Ca on In's site in ZnInGaO4 (R3m) was studied in HSE06 hybrid DFT (remark: this charge state isn't settled), where its minimum Ca–O interatomic distance in charge state +1 equals 2.19 angstrom, its Δr(Ca) from the lattice site, q = +1 equals 0.35 angstrom, its minimum Ca–O interatomic distance in charge state -1 equals 2.31 angstrom and its Δr(Ca) from the lattice site, q = -1 equals 0.01 angstrom.